Simulation summary

OsLiF₆ (space group R-3, rhombohedral), 189Os Mössbauer spectrum; r2SCAN; quadrupole coupling (Os) -0.67 mm/s; field gradient Vzz (Os) -0.94 ×10²¹ V/m²; field gradient's asymmetry (Os) 0.06
MgBiF₆ (space group R-3, rhombohedral); r2SCAN shifted to the HSE06 gap; theoretical onset above band gap 0.25 eV; onset of direct absorption at 10 per μm 1.58 eV; direct absorption at 589 nm 0.00 per μm; efficiency of an ideal solar cell 0.5 μm thick by direct absorption 7.0 %
MgZrAu2 (space group P4/mmm); r2SCAN; field gradient Vzz (Au) -6.31 ×10²¹ V/m²; field gradient's asymmetry (Au) 0.00; quadrupole coupling size (Au) 83.5 MHz; highest NQR line (Au) 41.8 MHz
PtRh₆Ni₂La₃ (space group R-3m, rhombohedral); r2SCAN; field gradient Vzz (Pt) -28.7 ×10²¹ V/m²; field gradient's asymmetry (Pt) 0.00
tetragonal double perovskite GaSr₂SbO₆, substitutional W impurity at the Sb site, in the growth that favours it most; r2SCAN with HSE06 band edges (remark: further charges may be stable); formation energy with Fermi level at valence band top (charge +1) -2.79 eV; formation energy with Fermi level at valence band top (charge 0) 0.43 eV
NaC₂O₂ (space group P2₁/c, monoclinic), at 300 K; r2SCAN; lattice thermal conductivity within one 100 nm grain (a) 1.5 W/(m K); lattice thermal conductivity within one 100 nm grain (b) 1.4 W/(m K)
Rb3IrF6 (space group C2/m); r2SCAN; field gradient Vzz (Ir) 1.51 ×10²¹ V/m²; field gradient's asymmetry (Ir) 0.42; quadrupole coupling size (Ir) 29.8 MHz; highest NQR line (Ir) 15.3 MHz
ZnIr₂B₂ (space group I4/mmm, tetragonal), holes; HSE06 + SOC; highest power factor over relaxation time (300 K) 6.5 ×10¹⁰ W/(m K² s); highest power factor over relaxation time (600 K) 16 ×10¹⁰ W/(m K² s); highest power factor over relaxation time (900 K) 22 ×10¹⁰ W/(m K² s)